First-principles data

crystal	space group	system	theory	remark	isotropic ⁶⁷Zn hyperfine coupling a [MHz]	axial ⁶⁷Zn hyperfine coupling b (A∥ = a + 2b) [MHz]
wurtzite ZnO	P63mc	Cu on Zn's site next to interstitial Li, charge +1, spin 1/2, about C1 symmetry, nucleus: Zn with 4 O at 1.90 to 2.03 Å and 1 Li at 2.42 Å, 3.49 Å from the atom with the most spin	DD-PBE0 on HSE06 geometries	the isotropic part lacks core polarization	-2.16	-0.16